| Formula | Symmetry | System | Method | Remark | G0W0 correction to the HSE06 band gap [eV] |
|---|---|---|---|---|---|
| CdBr2Cl3 | P-1 | start: HSE06 | derived from G0W0@HSE06 | - | 1.85 |
| (NO2)Zr2(PO4)F6 | I41md | start: HSE06 | derived from G0W0@HSE06 | - | 3.98 |
| triclinic Cs(N2O3)(NO3) | P1, #1 | - | derived from G0W0@HSE06 | - | 2.47 |
| Rb3SeS2 | P321 | - | derived from G0W0@HSE06 | - | 1.58 |
| orthorhombic Rb2TlBi2F10 | Pmmm, #47 | start: HSE06 | derived from G0W0@HSE06 | - | 2.08 |
| monoclinic TlAgF4 | P2_1/c, #14 | - | derived from G0W0@HSE06 | - | 1.48 |
| ScRhW3O12 | R-3 | start: HSE06 | derived from G0W0@HSE06 | - | 0.89 |
| triclinic Na15Sn4ReO18F2 | P-1, #2 | - | derived from G0W0@HSE06 | - | 1.33 |
| rhombohedral NaSmS2 | R-3m, #166 | - | derived from G0W0@HSE06 | 4f levels left out | 0.97 |
| YAl3N4 | Cm | - | derived from G0W0@HSE06 | - | 0.71 |
| rhombohedral CdSnBr6 | R-3, #148 | - | derived from G0W0@HSE06 | - | 0.87 |
| rhombohedral Na6Cd2O2(O2)3 | R3m, #160 | - | derived from G0W0@HSE06 | - | 1.51 |
| KGa2Te6Cl9 | P1 | start: HSE06 | derived from G0W0@HSE06 | - | 0.85 |
| monoclinic Na4CdO3 | Cc, #9 | - | derived from G0W0@HSE06 | - | 1.27 |
| Li2Ba2O3 | I4/mmm | - | derived from G0W0@HSE06 | - | 1.01 |
| triclinic Ag2CrCO2F6 | P-1, #2 | start: HSE06 | derived from spin-polarised G0W0@HSE06 | - | 1.51 |